Calculated properties

| Formula | Method | Remark | Shortest bond from adsorbate Al to surface Mo [Å] | Shortest bond from adsorbate Br to surface Mo [Å] | Al-C bond length within the adsorbate [Å] | C-H bond length within the adsorbate [Å] |
|---|---|---|---|---|---|---|
| Al(CH3)Br adsorbed on Mo(110) | rev-vdW-DF2 | a bond is so stretched that an adsorbate may be little more than its pieces; some starts fell apart, so it may be short-lived | 2.63 | 2.67 | 1.96 | 1.10 |